r²SCAN+D3(BJ) predicts that TaB2F8 (space group C2/m) has a lowest zone-center optical phonon frequency (negative if imaginary) of 63.61 1/cm.